Calculated properties

* BiOF (bismuth oxyfluoride) (#166): r2SCAN energy relative to the P4/nmm structure 26.47 meV/atom
* ZrAg (#221): PET-MAD-S 1.6 (machine-learned potential) energy relative to the P4/nmm structure 171.4 meV/atom